DFT results

At the B3LYP-D4/C-PCM level, the fourth transition state in the aqueous cleavage of the Si-N bond of Si(OSiH3)(NH2)2-NHSiH3 (a cluster model of silicon oxynitride) by HF2⁻ (3 further explicit waters, etchant at 1 mol/L, associative path; at this point: Si-N breaks) shows a d(Si–N) for the bond to the leaving group of 2.489 Å and an absolute value of the imaginary frequency of 148 1/cm.

According to B3LYP-D4/C-PCM, TS1 for HF-assisted Si–N hydrolysis of Si(NH$_2$)$_3$-N(SiH$_3$)$_2$ (Si3N4 cluster model) in water (3 further explicit waters, etchant at 1 mol/L, associative path; at this point: Si-O forms) has a d(Si–N) for the bond to the leaving group of 1.724 Å, an absolute value of the imaginary frequency of 58 1/cm, a silicon–oxygen separation along the forming bond of 2.631 Å and a forming bond–leaving group bond angle of 83 °.

According to B3LYP-D4/C-PCM, the intermediate in the aqueous cleavage of the Si-N bond of SiH(OH)2-NHSiH3 (a cluster model of silicon nitride) by HF (3 further explicit waters, etchant at 1 mol/L, associative path; at this point: adduct) has a d(Si–N) for the bond to the leaving group of 2.073 Å, a d(Si–F) of the new bond of 1.699 Å and an angle between the newly formed bond and the leaving-group bond of 175 °.

At the B3LYP-D4/C-PCM level, the second intermediate in the aqueous cleavage of the Si-N bond of Si(NH2)2F-NHSiH3 (a cluster model of silicon nitride) by H2O2 (keeping its O-O bond) (3 further explicit waters, etchant at 1 mol/L, associative path; at this point: adduct) shows a d(Si–N) for the bond to the leaving group of 1.717 Å, a d(Si–O) of the new bond of 1.881 Å and an angle between the newly formed bond and the leaving-group bond of 90 °.

At the ωB97X-D3(BJ) level, the reactant complex for HN(CH$_3$)$_2$ + cyclo[OSiH$_2$OSiH$_2$OSiH$_2$OSiH$_2$] → CH$_3$N(CH$_3$)SiH$_2$OSiH$_2$OSiH$_2$OSiH$_2$OH in the gas phase (singlet; second reactant: a molecular model of a siloxane ring of four Si; surface modeled: silica) shows a Si–N distance (bond formed in the reaction) of 2.20 Å and a Si–N Mayer BO (bond made in the reaction) of 0.39.

According to ωB97X-D3(BJ), the gas-phase reaction Si(CH3)2(N(CH3)2)2 + Si(NH2)4 → Si(CH3)2(NH2)(N(CH3)2) + Si(NH2)3(N(CH3)2) (second reactant: a molecular model of an amino group; surface modeled: silicon nitride) has a length of the first reactant's silicon–nitrogen bond undergoing reaction of 1.73 Å, a MBO of the reacting Si–N bond in reactant 1 of 1.09, a net charge on the Si atom in reactant 1 by Hirshfeld partitioning of 0.43 e, a length of the reacting Si–N bond in the second reactant of 1.72 Å, a Mayer bond index for the Si-N bond that reacts in the second reactant of 1.18 and a Hirshfeld charge at the Si center of the second reactant of 0.46 e.

According to B3LYP-D4/C-PCM, the second activated complex formed as HF breaks the Si–N bond of Si(NH$_2$)$_3$–NHSi(NH$_2$)$_3$ (a cluster mimicking silicon nitride) in aqueous medium (3 further explicit waters, etchant at 1 mol/L, associative path; at this point: H transfer) has a d(Si–N) for the bond to the leaving group of 1.835 Å and an absolute value of the imaginary frequency of 600 1/cm.

At the B3LYP-D4/C-PCM level, the second transition state for Si–N bond cleavage by aqueous F⁻ in the SiBN cluster model Si(OH)$_3$-NHBH$_2$ (3 further explicit waters, etchant at 1 mol/L, associative path; at this point: Si-N breaks and H transfer) shows a d(Si–N) for the bond to the leaving group of 2.736 Å and an absolute value of the imaginary frequency of 144 1/cm.

At the B3LYP-D4/C-PCM level, the first transition state in the aqueous cleavage of the Si-N bond of Si(CH3)2(NH2)-NHSiH3 (a cluster model of SiCN) by acid hydrolysis with H3O⁺ (3 further explicit waters, etchant at 1 mol/L, associative path; at this point: Si-O forms and 2 H transfers) shows a d(Si–N) for the bond to the leaving group of 1.749 Å, an absolute value of the imaginary frequency of 364 1/cm, a silicon–oxygen separation along the forming bond of 1.816 Å and a forming bond–leaving group bond angle of 94 °.

According to B3LYP-D4/C-PCM, the fifth transition state in the aqueous cleavage of the Si-N bond of Si(NHSiH3)(NH2)2-NH2 (a cluster model of silicon nitride) by HF with H3O⁺ (3 further explicit waters, etchant at 1 mol/L, its parts already together, associative path; at this point: Si-N breaks) has a d(Si–N) for the bond to the leaving group of 3.059 Å and an absolute value of the imaginary frequency of 113 1/cm.

According to B3LYP-D4/C-PCM, the second intermediate in the aqueous cleavage of the Si-N bond of Si(NHSiH3)(NH2)2-NHSiH3 (a cluster model of silicon nitride) by F⁻ (3 further explicit waters, etchant at 1 mol/L, associative path; at this point: adduct) has a d(Si–N) for the bond to the leaving group of 2.031 Å, a d(Si–F) of the new bond of 1.738 Å and an angle between the newly formed bond and the leaving-group bond of 179 °.

According to ωB97X-D3(BJ), the product complex of the gas-phase reaction HN(CH3)2 + Si(OH)3(Si(OH)3) → SiH(OH)3 + Si(OH)3(N(CH3)2) (singlet; second reactant: a molecular model of an oxygen vacancy, which is an Si-Si bond; surface modeled: silica) has a Si–N distance (bond formed in the reaction) of 1.70 Å and a Si–N Mayer BO (bond made in the reaction) of 1.13.